DFT results

Compound, Symmetry, System, Theory, Remark, Result
amorphous oxide of Ga and Zn in the atomic ratio 1:1, -, "O atom (neighbours Ga at 1.88 Å (which has 4 O), Ga at 1.89 Å (4 O), Zn at 1.92 Å (4 O)), no defects, quench #6", r2SCAN ΔSCF, not checked against measurements; a learned potential made the glass, oxygen 1s core-level binding energy minus its mean value in the film without defects 0.20 eV
monoclinic zirconium dioxide, -, "Si-for-Zr substitution next to a Nb-for-Zr substitution, charge 0, C1 symmetry, local vibrational mode: the 2nd highest of 2, mainly a stretch of O-Si", r²SCAN, "its lab check passed, but had no case like this", harmonic frequency 874 1/cm; harmonic frequency with the defect's ²⁸Si replaced by ³⁰Si 866 1/cm; harmonic LVM frequency with one ¹⁶O located 1.65 Å from the defect Si replaced by ¹⁸O 844 1/cm
an O vacancy near the interface of SiO2 on relaxed Si0.25Ge0.75(001), -, "4.0 Å into the amorphous SiO2 from interface 1, at a site bonded to 2 Si, Fermi level at the VBM of Si0.25Ge0.75, against O2 molecules", HISS, one site in one model; not checked against measurements, formation energy for a defect charge of +1 8.54 eV; formation energy for a defect charge of 0 5.93 eV
an isolated pair of neutral Os and Hg atoms, -, "lowest electronic state found, classical scattering by the repulsive part of the potential, Os striking Hg at rest, by laboratory energy", scalar-relativistic r2SCAN, not checked against measurements, nuclear stopping cross section per target atom at a projectile energy of 195 eV 565 eV Å²; nuclear stopping cross section per target atom at a projectile energy of 585 eV 1120 eV Å²; nuclear stopping cross section per target atom at a projectile energy of 1948 eV 2230 eV Å²; nuclear stopping cross section per target atom at a projectile energy of 5845 eV 3910 eV Å²
non-crystalline In–Ga–Zn oxide with [In]:[Ga]:[Zn] = 5:1:6, -, "Zn atom (bonded to 4 O; 3.59 Å from the defect) at an O vacancy (charge 0; the missing O was bonded to 2 In and 2 Zn; nearest metals In at 1.7 Å, Zn at 1.7 Å, In at 2.4 Å, Zn at 2.7 Å and Zn at 3.1 Å)", r²SCAN, such values missed their lab check; a learned potential made the glass, QCC C_Q for Zn-67 17.4 MHz; η (EFG) 0.82
nitrogen vacancy near the SiO2/GaN(1-100) interface, -, "4.4 Å inside the GaN layer from interface no. 1, 4-fold Ga coordination", HSE, one site in one model; this method missed its lab check, "trap energy E_T − E_v in GaN band-edge reference, vertical transition 0 → -1 3.78 eV; ionic relaxation energy in charge state -1 after a vertical transition from charge state 0 0.70 eV; trap energy E_T − E_v in GaN band-edge reference, vertical transition -1 → 0 2.33 eV; ionic relaxation energy in charge state 0 after a vertical transition from charge state -1 0.76 eV; mass-weighted displacement ΔQ between charge states 0 and -1 3.1 amu^½ Å"
O2(ads) → 2 O(ads) on the Ru(0001) surface with a preadsorbed Me-amd coverage of 3.1 nm⁻², -, "1.59 nm² cell, Me-amd: N,N'-dimethylacetamidinate", harmonic transition-state theory on r2SCAN+rVV10//rev-vdW-DF2, the same calculation in rev-vdW-DF2 missed its lab check on clean surfaces' barriers; any barrier to entering the layer is left out, "log10(s_r) at 300 °C, with s_r the reactive sticking coefficient without blocking by the layer 0.0"
orthorhombic PdSi (palladium monosilicide), Pnma, "MnP-type, b < a < c, uniaxial tension along [100], all other stress components relaxed", r²SCAN, -, true stress in tension at 1% strain 1.73 GPa; true stress in tension at 2.5% strain 3.67 GPa; true stress in tension at 5% strain 6.19 GPa; true stress in tension at 7.5% strain 8.65 GPa; true stress in tension at 10% strain 10.3 GPa; true stress in tension at 12.5% strain 12.0 GPa